- In4Sb3Bi in Amm2: SOGGA V/N 35.1 Å^3/atom
- MgNdPtGe2 (magnesium neodymium platinum germanide) in I-4m2: DFT (PBEsol) total magnetic moment per atom 0.67 μ_B/atom
- SrRh3Sn2 in P6mm: PET-OMat-S (machine-learned potential) B_0 106 GPa
- Hg5S2Se2Te in R3m: DFT (PBEsol) (remark: without LO-TO splitting) ω_max(Γ) 257 cm⁻¹
- Fe-Ir compound FeIr5 in Cmmm: DFT (PBEsol) B_0 318 GPa
- Al2Sc6CO in Fm-3m: HSEsol electronic DOS in a window of about ±0.2 eV centered on the Fermi energy 0.402 states/eV per atom, polycrystalline shear modulus in the Voigt-Reuss-Hill approximation 91.89 GPa, Young's modulus (Voigt–Reuss–Hill average) 217.0 GPa, single-crystal elastic constant C11 236.6 GPa, single-crystal elastic constant C12 51.71 GPa, single-crystal elastic constant C44 91.51 GPa
- Zr-Li-Ag compound Zr4LiAg in P4/mmm: DFT (r2SCAN) cell parameter a 3.238 Å, cell parameter along the c axis 12.28 Å, ρ 6.186 g cm⁻³, ⟨d_NN⟩ 3.060 Å, average distance from Li to its 8 nearest neighbors 3.090 Å
- CaHgBr2 (calcium mercury bromide) in R-3m, on the lattice of CaHgI2: DFT (r2SCAN) ⟨d_NN⟩ 3.322 Å, average distance from the Br site to its 3 nearest neighbors 2.966 Å
- Sr-Cu-Zn-Sn compound SrCuZn2Sn in Imm2: DFT (r2SCAN) electron-phonon resistivity at 300 K 21.0 μΩ-cm
- wolframite-type ScNbO4 in P2/c: DFT-LDA E_f -3.50 eV atom⁻¹
- K2RbFrOBr2 in I4mm, on the lattice of FrRbK2OI2: r2SCAN+D3(BJ)-ATM lowest Γ-point phonon frequency excluding acoustic modes (imaginary reported as negative) 33.30 cm⁻¹, mean high-frequency relative permittivity 2.601, directionally averaged long-wavelength refractive index 1.613
- orthorhombic V2O5 in Pmmn, +0.75% shear strain between [010] and [100]: DFT (PBEsol) energy relative to the unstrained structure 0.094 meV atom⁻¹, shearing stress 0.317 GPa
- BaPdInAl2 in I4mm: rev-vdW-DF2 E_f -0.53 eV atom⁻¹
- In2BNAs2 in Cm: DFT-LDA electronic DOS in a window of about ±0.2 eV centered on the Fermi energy 0.093 states/eV per atom
- Ba-Al-Sn compound BaAl2Sn3 in P6/mmm: DFT (r2SCAN) E_f -0.11 eV atom⁻¹
- BaSrMg2 in P4/mmm: DFT (r2SCAN) E_f -0.04 eV atom⁻¹
- BaSiP2O8 in C2/m: PET-OMAD-S+D3(BJ) (machine-learned potential) V/N 12.2 Å^3/atom
- Cd2ZnO3 in Cc, at 5 GPa: r2SCAN+D4 V/N 13.9 Å^3/atom
- Ca-Mg compound Ca4Mg in I4/m: hybrid DFT (HSE06) (remark: without LO-TO splitting) ω_max(Γ) 179 cm⁻¹
- TiTaCu in P4/nmm, at 3 GPa: DFT (r2SCAN) V/N 15.2 Å^3/atom
- Sb2SSe2 in C2/m: vdW-DF2 highest Γ-point phonon frequency of the simulation cell 192.2 cm⁻¹
- ordered Pd2Ag2Al0.5Ga0.5 in Cmmm: hybrid DFT (HSE06) V/N 15.7 Å^3/atom
- InGa4P2Bi3 in R3m: DFT (r2SCAN) (remark: without LO-TO splitting) ω_max(Γ) 337 cm⁻¹
- HfVWSi6 (hafnium vanadium tungsten silicide) in Fmm2: HSE12s calculated VBM–CBM gap 0.00 eV
- Ga3AlN3As in Cm: DFT (r2SCAN) V/N 13.5 Å^3/atom
- LaHfNbO6 in P-31c, -1% biaxial strain in the (0001) plane: SevenNet-l3i5+D3(BJ) (machine-learned potential) energy relative to the unstrained structure 2.412 meV atom⁻¹, average of the two in-plane principal stresses (tension taken as positive) -2.699 GPa
- Sr3PbO4 (strontium lead oxide) in Pm-3m: hybrid DFT (HSE06) V/N 17.2 Å^3/atom
- MgSn2S3 (magnesium tin sulfide) in Immm: hybrid DFT (HSE06) E_f -0.68 eV atom⁻¹
- ZrHfN2O in I4mm: WC (remark: doubtful) electron effective mass m* 0.31 m₀
- ordered In0.5Ga0.5P0.75As0.25 in Cmm2: GFN1-xTB (tight binding) V/N 24.2 Å^3/atom
- ordered Na0.5Li0.5GaSe2 in I-4: DFT-LDA V/N 24.0 Å^3/atom
- RuCoPbO6 (ruthenium cobalt lead oxide) in P312, at 8 GPa: hybrid DFT (HSE06) max. atomic spin moment m_s 1.760 Bohr magnetons